Q: What does r²SCAN give for an O atom (bonded to 3 In; to 4 In without the defect; 3.77 Å from the defect) at an O vacancy (charge +2; the missing O was bonded to 2 In and 2 Zn; nearest metals Zn at 2.2 Å, In at 2.4 Å, In at 2.4 Å, Ga at 3.0 Å and Zn at 3.5 Å) in amorphous InGaZnO4 (remark: not checked against measurements; a learned potential made the glass; includes a lasting rearrangement of the glass; without the cell's charged background, about 0.2 eV higher per unit of positive charge; with the core hole its sign may differ)?
A: The initial-state contribution to the O 1s binding energy shift from the average over O atoms in the defect-free film is -0.57 eV and the initial-state O 1s core-level binding energy shift relative to the same atom in the defect-free structure is -0.21 eV.

Q: What does r²SCAN give for an O atom (neighbours Zn at 2.03 Å (which has 5 O), In at 2.04 Å (5 O), Zn at 2.05 Å (4 O), Zn at 2.11 Å (4 O); 2.87 Å from the defect) at interstitial H (charge -1; as H on metal; nearest metals Zn at 1.7 Å, Zn at 1.8 Å, In at 2.7 Å, Zn at 2.7 Å and Zn at 2.9 Å) in amorphous indium zinc oxide with an atomic In:Zn ratio of 1:3 (remark: not checked against measurements; a learned potential made the glass; usually not the lowest form at this charge; without the cell's charged background, about 0.2 eV higher per unit of positive charge; with the core hole its sign may differ)?
A: The initial-state contribution to the O 1s binding energy shift from the average over O atoms in the defect-free film is 0.23 eV and the initial-state O 1s core-level binding energy shift relative to the same atom in the defect-free structure is 0.41 eV.

Q: What does r²SCAN give for an O atom (bonded to 1 In, 1 Ga and 2 Zn; 3.19 Å from the defect) at an O vacancy (charge 0; the missing O was bonded to 1 In and 3 Zn; nearest metals Zn at 1.5 Å, Zn at 1.7 Å, Zn at 1.8 Å, In at 2.3 Å and Zn at 3.3 Å) in amorphous In-Ga-Zn-O (In:Ga:Zn = 1:1:4) (remark: not checked against measurements; a learned potential made the glass; with the core hole its sign may differ)?
A: The initial-state contribution to the O 1s binding energy shift from the average over O atoms in the defect-free film is -0.06 eV and the initial-state O 1s core-level binding energy shift relative to the same atom in the defect-free structure is 0.12 eV.

Task: estimate the r²SCAN result for an O atom (neighbours Zn at 2.00 Å (which has 4 O), Zn at 2.00 Å (4 O), Ga at 2.09 Å (5 O), In at 2.16 Å (6 O)) in amorphous In-Ga-Zn oxide (In:Ga:Zn = 3:1:2) (defect-free, quenched sample 1) (remark: not checked against measurements; a learned potential made the glass).
Answer: initial-state contribution to the O 1s binding energy shift from the average over O atoms in the defect-free film -0.14 eV

Task: estimate the r²SCAN result for an O atom (bonded to 1 In, 1 Ga and 2 Zn; 3.49 Å from the defect) at interstitial H (charge +1; as a hydroxyl; nearest metals Zn at 2.3 Å, Zn at 2.5 Å, In at 2.7 Å, Ga at 2.9 Å and Ga at 3.0 Å) in amorphous In-Ga-Zn-O (In:Ga:Zn = 2:2:1) (remark: not checked against measurements; a learned potential made the glass; includes a lasting rearrangement of the glass; without the cell's charged background, about 0.2 eV higher per unit of positive charge; with the core hole its sign may differ).
Answer: initial-state contribution to the O 1s binding energy shift from the average over O atoms in the defect-free film 0.27 eV and initial-state O 1s core-level binding energy shift relative to the same atom in the defect-free structure 0.17 eV